First-principles data

According to r2SCAN + T-matrix, Zn on B's site in c-BN (charge -1) (remark: not checked against measurements; the defect's scattering is probably a little low; a charged defect's resonance can depend on the cell's size) has a lowest phonon scattering resonance frequency (sharp or broad) from phase-shift analysis of 7.0 THz.
At the r2SCAN + T-matrix level, the Y_Si defect in c-Si (q = +1, with off-site relaxation of the yttrium atom) (remark: not checked against measurements; rough, as its electronic state depends on the k-points; sensitive to a small gap between the defect's levels) shows a lowest phonon scattering resonance frequency (sharp or broad) from phase-shift analysis of 1.7 THz.